r²SCAN with semicore states predicts that an In atom (bonded to 5 O at 2.07 to 2.28 Å) in amorphous In-Ga-Zn-O (In:Ga:Zn = 3:1:1) (pristine, quenched model 5) (remark: such values missed their lab check, which had only other elements; a learned potential made the glass) has a ¹¹⁵In quadrupole coupling C_Q (eQV_zz/h) of 199 MHz.

HSE06-D3(BJ)//r²SCAN+rVV10 predicts that the reaction N-AlCl2* + NH3 + NH3 → N-AlCl(NH2)* + NH3·HCl (co-reactant's ligand exchange; following N-H* + AlCl3 → N-AlCl2* + HCl; the grafted Al is bonded to one N and two NH2 of the surface) on NH2/H-terminated AlN(10-10) (one NH2 per surface Al, one H per surface N) (slab area 0.93 nm² per cell) (remark: not checked against measurements; other bonds change too) has a pre-desorption reaction energy E_rxn (vs. separated reactants) of -0.53 eV.

r2SCAN predicts that the recoil ejection of H from the surface of (2×1)-reconstructed Si0.5Ge0.5(100) surface with every dimer atom capped by a single H (outermost H atom held by 1 H-Ge bond to the surface, recoil direction 25° from the outward normal with random open azimuth, 1.22 nm² cell, 0 K) (remark: Bader's method divides the host's own bonds unreliably) has a pre-recoil average Bader net charge of the germanium atoms bonded to it of 0.20 e.

harmonic transition-state theory on r²SCAN+rVV10//rev-vdW-DF2 predicts that the reaction Sc(Me-amd)Cp2* → Sc(Me-amd)(Cp)* + (Cp)* on Al/Sc-terminated Al3Sc(111) precovered with 2.5 CH3CH(CH2)CH3 per nm² (2.03 nm² cell, Me-amd: N,N'-dimethylacetamidinate) (remark: the same calculation in rev-vdW-DF2 missed its lab check on clean surfaces' barriers; the barrier may be far too high, as the path may not begin at the reactant's lowest pose; the barrier may be far too high, as the top wasn't joined to the reactant; no saddle, as the path falls straight to the products; may be too fast, as any rise to the separated fragments isn't counted) has a 200 °C forward rate constant, log10(k/s⁻¹) of -2.3, a 300 °C forward rate constant, log10(k/s⁻¹) of 0.3 and a 400 °C forward rate constant, log10(k/s⁻¹) of 2.1.